Simulation summary

Compound; System; Method; Remark; ⁷¹Ga quadrupolar coupling constant C_Q [MHz]; Quadrupole asymmetry parameter η
low-density a-InGaZnO4 model with ρ = 5.53 g·cm⁻³; Ga atom (bonded to 4 O at 1.83 to 1.93 Å), defect-free, melt-quenched sample 3; r²SCAN; "such values missed their lab check; a learned potential made the glass; the sign means little, as η is near 1"; -15.7; 0.98